Calculated properties

With HSE06, we obtain for CsCl-type strontium telluride a cell parameter a of 4.068 Å, a calculated density of 5.310 g/cm^3, a mean nearest-neighbour distance of 3.523 Å, a minimum distance from Te to its nearest neighbors of 3.523 Å and a first-shell Te bond distance (max.) of 3.523 Å. Experiment gives SrTe (rock-salt, Fm-3m) a density of 4.83 g/cm³.
With SCAN+rVV10, we obtain for K$_{5}$AuO$_{2}$Se (P4/mmm) (remark: doubtful) a hole eff. mass (directional harmonic avg.) of 2.171 mₑ.
With WC, we obtain for LiCd$_{2}$GaSe$_{4}$ (lithium cadmium gallium selenide) (I$\bar{4}$2m) a conduction-band effective mass of 0.13 mₑ.
Calculations on CdZnTe2 (Pna21) (-1.2% uniaxial strain along [001]) with mBJ yield a theoretical bandgap of 2.1 eV.